Calculated properties

harmonic transition-state theory on RPBE//rev-vdW-DF2 predicts that the reaction RhCp(CO)* → Rh(Cp)* + CO* on Rh(111) has a log₁₀ of the forward rate constant k_f (s⁻¹) at 200 °C of 13.0, a log₁₀ of the forward rate constant k_f (s⁻¹) at 300 °C of 13.1, a log₁₀ of the forward rate constant k_f (s⁻¹) at 400 °C of 13.1 and a log10 of the reverse rate constant in s⁻¹ at 300 °C, per site at unit coverages of 6.6.
harmonic transition-state theory on rev-vdW-DF2 gives the reaction HN(CH3)2* → CH3NHCH2* + H* on Mo(110) (remark: this method missed its lab check on barriers) a log₁₀ of the forward rate constant k_f (s⁻¹) at 200 °C of 7.4, a log₁₀ of the forward rate constant k_f (s⁻¹) at 300 °C of 8.3, a log₁₀ of the forward rate constant k_f (s⁻¹) at 400 °C of 8.9, a log10 of the reverse rate constant in s⁻¹ at 300 °C, per site at unit coverages of 1.7 and a log10 of the reactive sticking coefficient at 300 °C of 0.0.